Computed values

Within r²SCAN, RhSnAs (space group P21/c) is found to have an imaginary part of the interband dielectric function at 0.5 eV of 70, an imaginary part of the interband dielectric function at 0.75 eV of 42, an imaginary part of the interband dielectric function at 1 eV of 26, an imaginary part of the interband dielectric function at 1.25 eV of 19, an imaginary part of the interband dielectric function at 1.5 eV of 17 and an imaginary part of the interband dielectric function at 2 eV of 16. Ta$_2$La$_3$N$_6$ (space group I4/mmm) was studied in r²SCAN, where its C11 equals 300 GPa, its C12 equals 145 GPa, its C13 equals 100 GPa, its C33 equals 268 GPa, its C44 equals 77.2 GPa and its C66 equals 133 GPa. TiGaCuTe$_3$ (space group P2$_1$/m) was studied in r2SCAN+rVV10, where its average net Bader charge per Cu atom equals 0.13 e, its average net Bader charge per Ga atom equals 0.49 e, its average net Bader charge per Ti atom equals 1.48 e and its average net Bader charge per Te atom equals -0.70 e. LiBH$_4$ (space group Ama2) was studied in r²SCAN, where its bulk-to-shear modulus ratio equals 1.89, its longitudinal wave velocity equals 6.52 km/s, its transverse acoustic velocity equals 3.63 km/s, its Debye sound velocity v$_D$ equals 4.04 km/s, its θ$_D$ equals 593 K and its minimum lattice thermal conductivity equals 1.9 W/m·K.